Computed values

## 30 nm of Ge with 4×10²⁰ cm⁻³ Ga on 1×10¹⁶ cm⁻³ P, after 0.003 s at 850 °C
r2SCAN solubilities by mass action, with pair-diffusion equations results
surface active concentration C$_{act}$: 39.9 10¹⁹ cm⁻³

## 40 nm of Si with 4×10²⁰ cm⁻³ P on 2×10¹⁸ cm⁻³ B, after 0.001 s at 1165 °C
r2SCAN solubility by mass action in a pair-diffusion simulation results
surface active concentration C$_{act}$: 25.3 10¹⁹ cm⁻³

## 30 nm Ge layer doped with 1×10²⁰ cm⁻³ Ga on a substrate doped with 1.5×10¹⁷ cm⁻³ As after annealing at 750 °C for 4 s
VASP (PBE) results
surface active concentration C$_{act}$: 9.99 10¹⁹ cm⁻³

## 33.5 nm of Si with 3×10²⁰ cm⁻³ As on 5×10¹⁸ cm⁻³ B, after 0.0046 s at 1250 °C with 5 times the interstitials
r2SCAN solubility by mass action in a pair-diffusion simulation results
surface active concentration C$_{act}$: 22.2 10¹⁹ cm⁻³